First-principles data

Calculations on an In0.5Ga0.5As0.5625P0.4375/In0.3125Al0.25Ga0.4375P heterostructure, pseudomorphic on GaAs(001) with HSE06+SOC yield a conduction band discontinuity ΔEc (positive if higher in In0.3125Al0.25Ga0.4375P) of 0.331 eV, a valence band discontinuity ΔEv (positive if higher in In0.5Ga0.5As0.5625P0.4375) of 0.451 eV, a computed band gap of In0.5Ga0.5As0.5625P0.4375 of 1.26 eV and a computed band gap of In0.3125Al0.25Ga0.4375P of 2.04 eV.
Calculations on the cubic Xe (110)/cubic AlSb (110) interface with r2SCAN+rVV10 yield a work of separation per unit area of 0.193 J m⁻², a shortest interatomic distance across the interface of 3.63 Å and an interface dipole potential step ΔV of -0.490 eV.
With r²SCAN, we obtain for the (201) surface of Hf2Ta4N3 (P42/mnm) a surface formation energy of 2.62 J m⁻².
Calculations on the cubic Rh (110)/cubic SiGe (110) interface with r2SCAN+rVV10 (remark: this method failed a lab check: work of separation) yield a work of separation per unit area of 4.37 J m⁻².